Task: estimate the r²SCAN+rVV10 result for perovskite-phase CaTiO3 with Zn occupying 1 of the Ca sites in 8 formula units (stress-free, space group Pm, pseudocubic axes a ≤ b ≤ c) (remark: this method missed its lab check; the perovskite cell's tilts and polarity may come from its cation order; the cell is polar, so this may be a frozen ferroelectric's response).
Answer: soft-mode frequency ωs in the a direction 121 cm^-1, frequency of the b-polarised soft phonon 111 cm^-1, c-axis soft-mode frequency 150 cm^-1, fraction of the a-axis ionic permittivity due to the soft mode 0.40, ratio of the soft-mode dielectric strength to the ionic permittivity along b 0.12 and fraction of the c-axis ionic permittivity due to the soft mode 0.13

Task: estimate the r²SCAN+rVV10 result for Bi–K co-substituted BaZrO3 perovskite, 1 Bi + 1 K on Ba sites in a 8-f.u. cell (lowest arrangement found, stress-free, space group Pm, pseudocubic axes a ≤ b ≤ c) (remark: this method missed its lab check; the cell is polar, so this may be a frozen ferroelectric's response).
Answer: soft-mode frequency ωs in the a direction 108 cm^-1, frequency of the b-polarised soft phonon 207 cm^-1, c-axis soft-mode frequency 207 cm^-1, fraction of the a-axis ionic permittivity due to the soft mode 0.13, ratio of the soft-mode dielectric strength to the ionic permittivity along b 0.33 and fraction of the c-axis ionic permittivity due to the soft mode 0.13

Q: What does GGA-PBEsol give for the Ruddlesden-Popper phase Sr5Ti4O13 with 2 Ca substituted for Sr in a cell of 2 formula units (lowest arrangement found, stress-free, space group Cc, the ideal Ruddlesden-Popper cell's axes a ≤ b) (remark: the same calculation in r2SCAN+rVV10 missed its lab check; the cell is polar, so this may be a frozen ferroelectric's response)?
A: The soft-mode frequency ωs in the a direction is 40 cm^-1, the frequency of the b-polarised soft phonon is 40 cm^-1, the c-axis soft-mode frequency is 169 cm^-1, the fraction of the a-axis ionic permittivity due to the soft mode is 0.45, the ratio of the soft-mode dielectric strength to the ionic permittivity along b is 0.45 and the fraction of the c-axis ionic permittivity due to the soft mode is 0.11.

Task: estimate the r²SCAN+rVV10 result for a perovskite cell of 8 CaTiO3 units with co-substitution of 4 Ca by Nd and 4 Ti by Al (one quasi-random cell, stress-free, space group P1, pseudocubic axes a ≤ b ≤ c) (remark: this method missed its lab check; the perovskite cell's tilts and polarity may come from its cation order; the cell is polar, so this may be a frozen ferroelectric's response).
Answer: soft-mode frequency ωs in the a direction 153 cm^-1, frequency of the b-polarised soft phonon 153 cm^-1, c-axis soft-mode frequency 172 cm^-1, fraction of the a-axis ionic permittivity due to the soft mode 0.11, ratio of the soft-mode dielectric strength to the ionic permittivity along b 0.15 and fraction of the c-axis ionic permittivity due to the soft mode 0.13

Q: What does DFT-LDA give for BaZrO3 (perovskite, 8 f.u.) with Nb-for-Zr substitution (×2) and Ba vacancy (×1) (lowest arrangement found, stress-free, space group R-3m, pseudocubic axes a ≤ b ≤ c) (remark: the same calculation in r2SCAN+rVV10 missed its lab check)?
A: The soft-mode frequency ωs in the a direction is 75 cm^-1, the frequency of the b-polarised soft phonon is 75 cm^-1, the c-axis soft-mode frequency is 75 cm^-1, the fraction of the a-axis ionic permittivity due to the soft mode is 0.13, the ratio of the soft-mode dielectric strength to the ionic permittivity along b is 0.13 and the fraction of the c-axis ionic permittivity due to the soft mode is 0.13.

Q: What does GGA-PBEsol give for the Ruddlesden–Popper (RP) compound Ca5Ti4O13 (stress-free, space group Cmc21, the ideal Ruddlesden-Popper cell's axes a ≤ b) (remark: the same calculation in r2SCAN+rVV10 missed its lab check; the cell is polar, so this may be a frozen ferroelectric's response)?
A: The soft-mode frequency ωs in the a direction is 42 cm^-1, the frequency of the b-polarised soft phonon is 42 cm^-1, the c-axis soft-mode frequency is 204 cm^-1, the fraction of the a-axis ionic permittivity due to the soft mode is 0.62, the ratio of the soft-mode dielectric strength to the ionic permittivity along b is 0.62 and the fraction of the c-axis ionic permittivity due to the soft mode is 0.28.

Q: What does DFT-LDA give for perovskite-phase KTaO3 ((110) film at -2% biaxial strain, space group Cmmm, pseudocubic axes a ≤ b) (remark: the same calculation in r2SCAN+rVV10 missed its lab check; functionals disagree on whether it's polar; r2SCAN+rVV10 missed a lab check of how strain shifts anatase's soft mode; the soft mode is very sensitive to the pseudopotentials)?
A: The soft-mode frequency ωs in the a direction is 37 cm^-1, the frequency of the b-polarised soft phonon is 37 cm^-1, the c-axis soft-mode frequency is 171 cm^-1, the fraction of the a-axis ionic permittivity due to the soft mode is 0.79, the ratio of the soft-mode dielectric strength to the ionic permittivity along b is 0.79 and the fraction of the c-axis ionic permittivity due to the soft mode is 0.40.

Task: estimate the GGA-PBEsol result for Ruddlesden-Popper Sr4Ti3O10 with 2 La for Sr and 2 Na for Sr in 2 formula units (lowest arrangement found, stress-free, space group Pc, the ideal Ruddlesden-Popper cell's axes a ≤ b) (remark: the same calculation in r2SCAN+rVV10 missed its lab check; the Ruddlesden-Popper cell can't hold tilts that may lower it; the cell is polar, so this may be a frozen ferroelectric's response; its symmetry isn't settled).
Answer: soft-mode frequency ωs in the a direction 80 cm^-1, frequency of the b-polarised soft phonon 80 cm^-1, c-axis soft-mode frequency 182 cm^-1, fraction of the a-axis ionic permittivity due to the soft mode 0.17, ratio of the soft-mode dielectric strength to the ionic permittivity along b 0.17 and fraction of the c-axis ionic permittivity due to the soft mode 0.11

Q: What does DFT-LDA give for rutile-phase TiO2 containing 2 In in place of Ti and 1 vacant O site per 24 formula units (lowest arrangement found, stress-free, space group P1, the ideal rutile cell's axes a ≤ b) (remark: the same calculation in r2SCAN+rVV10 missed its lab check; the rutile cell can't hold a distortion that may lower it; the cell is polar, so this may be a frozen ferroelectric's response; undoped rutile TiO2 comes out much too soft)?
A: The soft-mode frequency ωs in the a direction is 35 cm^-1, the frequency of the b-polarised soft phonon is 35 cm^-1, the c-axis soft-mode frequency is 70 cm^-1, the fraction of the a-axis ionic permittivity due to the soft mode is 0.52, the ratio of the soft-mode dielectric strength to the ionic permittivity along b is 0.56 and the fraction of the c-axis ionic permittivity due to the soft mode is 0.10.

Q: What does GGA-PBEsol give for a perovskite cell of 8 SrHfO3 units with co-substitution of 1 Sr by Na and 1 O by F (lowest arrangement found, stress-free, space group Pm, pseudocubic axes a ≤ b ≤ c) (remark: the same calculation in r2SCAN+rVV10 missed its lab check)?
A: The soft-mode frequency ωs in the a direction is 186 cm^-1, the frequency of the b-polarised soft phonon is 223 cm^-1, the c-axis soft-mode frequency is 127 cm^-1, the fraction of the a-axis ionic permittivity due to the soft mode is 0.12, the ratio of the soft-mode dielectric strength to the ionic permittivity along b is 0.09 and the fraction of the c-axis ionic permittivity due to the soft mode is 0.21.

Q: What does GGA-PBEsol give for anatase TiO2 with 1 In for Ti and 1 Ta for Ti in 16 formula units (lowest arrangement found, stress-free, space group Pm, the ideal anatase cell's axes a ≤ b) (remark: the same calculation in r2SCAN+rVV10 missed its lab check; functionals disagree on whether it's polar; the cell is polar, so this may be a frozen ferroelectric's response)?
A: The soft-mode frequency ωs in the a direction is 81 cm^-1, the frequency of the b-polarised soft phonon is 78 cm^-1, the c-axis soft-mode frequency is 301 cm^-1, the fraction of the a-axis ionic permittivity due to the soft mode is 0.10, the ratio of the soft-mode dielectric strength to the ionic permittivity along b is 0.19 and the fraction of the c-axis ionic permittivity due to the soft mode is 0.28.

Task: estimate the DFT-LDA result for (Sc + Sb)-doped rutile TiO2 (16-f.u. cell, Ti sites substituted with 1 Sc and 1 Sb) (lowest arrangement found, stress-free, space group Fmmm, the ideal rutile cell's axes a ≤ b) (remark: the same calculation in r2SCAN+rVV10 missed its lab check; functionals disagree on whether it's polar; undoped rutile TiO2 comes out much too soft).
Answer: soft-mode frequency ωs in the a direction 41 cm^-1, frequency of the b-polarised soft phonon 41 cm^-1, c-axis soft-mode frequency 20 cm^-1, fraction of the a-axis ionic permittivity due to the soft mode 0.46, ratio of the soft-mode dielectric strength to the ionic permittivity along b 0.46 and fraction of the c-axis ionic permittivity due to the soft mode 0.93

Task: estimate the r²SCAN+rVV10 result for perovskite SrZrO3 with 1 Sc for Zr and 1 Ta for Zr in 8 formula units (lowest arrangement found, stress-free, space group P-1, pseudocubic axes a ≤ b ≤ c) (remark: this method missed its lab check).
Answer: soft-mode frequency ωs in the a direction 227 cm^-1, frequency of the b-polarised soft phonon 142 cm^-1, c-axis soft-mode frequency 160 cm^-1, fraction of the a-axis ionic permittivity due to the soft mode 0.18, ratio of the soft-mode dielectric strength to the ionic permittivity along b 0.12 and fraction of the c-axis ionic permittivity due to the soft mode 0.17

Task: estimate the GGA-PBEsol result for a (110) superlattice of perovskite CaTiO3 and CaZrO3 (1 and 1 cation planes in turn, stress-free, space group P21/c, pseudocubic axes a ≤ b) (remark: the same calculation in r2SCAN+rVV10 missed its lab check).
Answer: soft-mode frequency ωs in the a direction 225 cm^-1, frequency of the b-polarised soft phonon 196 cm^-1, c-axis soft-mode frequency 125 cm^-1, fraction of the a-axis ionic permittivity due to the soft mode 0.48, ratio of the soft-mode dielectric strength to the ionic permittivity along b 0.50 and fraction of the c-axis ionic permittivity due to the soft mode 0.20